{"compound": "initially bare Si(100), with buckled dimers (p(2×2)), after adsorbing 8.5 I per nm²", "system": "1.18 nm² cell", "method": "r2SCAN+rVV10", "remark": "a rebuilt layer, which a real surface needn't reach; from a provisional projection", "average I–Si ICOHP of added I bonded to 1 Si [eV]": -5.30, "mean BO(I–Si) by ICOBI, added I bonded to 1 Si": 0.93}